DFT results

According to PBEsol, FrKNaP (P-3m1) has a lowest zone-centre optic mode frequency (negative when imaginary) of 21.93 1/cm.

At the PET-MAD-S 1.6+D3(BJ) (machine-learned potential) level, B2Al4P3Sb3 (P-4m2) shows a lowest zone-centre optic mode frequency (negative when imaginary) of 55.53 1/cm.

According to HISS, Pt2ZnSi2 (C2/m) has a lowest zone-centre optic mode frequency (negative when imaginary) of 63.34 1/cm.

According to PBEsol, PbZn3S2Se2 (Pmm2) has a lowest zone-centre optic mode frequency (negative when imaginary) of 14.03 1/cm, an average high-frequency dielectric constant of 7.711 and a polarization-averaged long-wavelength refractive index of 2.777.

At the PET-OMat-S (machine-learned potential) level, Pb2TeS (P4/mmm) shows a lowest zone-centre optic mode frequency (negative when imaginary) of -83.46 1/cm.

At the SevenNet-0 (machine-learned potential) level, Y2WMoGe2C (Cm) shows a lowest zone-centre optic mode frequency (negative when imaginary) of 93.55 1/cm.

At the PET-MAD-S 1.6 (machine-learned potential) level, LaZnSb (P63/mmc) (remark: doubtful: it relaxed to a cell whose proportions differ from the given one's by over 8%) shows a lowest zone-centre optic mode frequency (negative when imaginary) of 43.58 1/cm.

According to PET-OMat-S (machine-learned potential), MgLaNi2As2 (P-3m1) has a lowest zone-centre optic mode frequency (negative when imaginary) of 102.4 1/cm.

According to MACE-MPA-0 (machine-learned potential), Hf2TiIrO8 (C2/m) has a lowest zone-centre optic mode frequency (negative when imaginary) of -53.00 1/cm.

According to PBEsol, CuNi7Sn8 (P-3m1) has a lowest zone-centre optic mode frequency (negative when imaginary) of 64.27 1/cm.

At the r2SCAN+D3(BJ) level, Sn2VReS8 (Imm2) shows a lowest zone-centre optic mode frequency (negative when imaginary) of 29.77 1/cm.

According to MACE-MPA-0 (machine-learned potential), MnAlB (Cmmm) has a lowest zone-centre optic mode frequency (negative when imaginary) of 148.0 1/cm.

According to MACE-MPA-0 (machine-learned potential), Zr4HgC2Bi (P-6m2) has a lowest zone-centre optic mode frequency (negative when imaginary) of 42.94 1/cm.

According to PET-MAD-S 1.6 (machine-learned potential), Hg4AgAl3 (P4/mmm) has a lowest zone-centre optic mode frequency (negative when imaginary) of -48.81 1/cm.

At the PET-OMat-S (machine-learned potential) level, CaZnBiSb (I4/mmm) shows a lowest zone-centre optic mode frequency (negative when imaginary) of 15.28 1/cm.

At the PET-MAD-S 1.6 (machine-learned potential) level, Hg4Zn2SeTe5 (Cm) shows a lowest zone-centre optic mode frequency (negative when imaginary) of 19.61 1/cm.

According to EAM (force field), CoPt3Ni4 (P4/mmm) has a lowest zone-centre optic mode frequency (negative when imaginary) of 52.02 1/cm.

At the SOGGA level, PbZnS2 (P4/mmm) shows a lowest zone-centre optic mode frequency (negative when imaginary) of -126.3 1/cm.

At the PET-OMat-S (machine-learned potential) level, Fe2Co3Pt2Ni (Amm2) shows a lowest zone-centre optic mode frequency (negative when imaginary) of 42.98 1/cm.

At the PET-MAD-S 1.6 (machine-learned potential) level, Cd5Be3Se6Te2 (R3m) shows a lowest zone-centre optic mode frequency (negative when imaginary) of 16.97 1/cm.

According to PET-OMat-S (machine-learned potential), HfIr2VO8 (C222) has a lowest zone-centre optic mode frequency (negative when imaginary) of -190.6 1/cm.

According to MACE-MPA-0 (machine-learned potential), AgAuNiSn (P3m1) has a lowest zone-centre optic mode frequency (negative when imaginary) of 52.42 1/cm.

According to r²SCAN, MgZnSeTe (R3m) has a lowest zone-centre optic mode frequency (negative when imaginary) of 45.04 1/cm.

According to EAM (force field), FePt2Ni6 (C2/m) has a lowest zone-centre optic mode frequency (negative when imaginary) of 80.85 1/cm.